Computed values

Compound & Symmetry & Method & Remark & Mean distance from the Tl site to its 2 nearest neighbours [Å] \\
\hline
TlCu7O4 & C2/m & r2SCAN & - & 2.688 \\
Rb2TlAuH6 & Fm-3m & PBEsol & doubtful & 2.450 \\